Calculated properties

Compound & Space group & System & Theory & Calculated band gap [eV] & experiment \\
\hline
TaNi2Al & Fm-3m & - & v2-sregTM & 0.00 & band gap 0 eV (Heusler, a metal, no gap) \\
Sr2Zn2In4SnPb & P4mm & 2 + 2 superlattice & GAM & 0.00 & - \\
Zr$_{6}$PtPd & Pm-3 & - & r²SCAN-L & 0.00 & - \\
VSe2H & - & sheet, two layers, turned 180°, Se over Se & r²SCAN+D3(BJ) & 1.42 & - \\